Ta2Si (space group I4/mcm), (101) surface, 5.8 Å film / DFT-PBEsol / work function: 4.00 eV
MnCrAs2, (010)-oriented slab, slab thickness of about 12 Å, indexed in the ordered cell, Cr atoms nearest the surface replaced with Mo / revPBE / work function: 2.93 eV
IrAuIn4 (space group R-3m), (11-20) surface, 6.9 Å film / DFT-PBE / work function: 4.27 eV
Ga8ZnPt, (010)-oriented slab, slab thickness of about 12 Å, surface indexed in the ordered cell / DFT-PBE / work function: 4.01 eV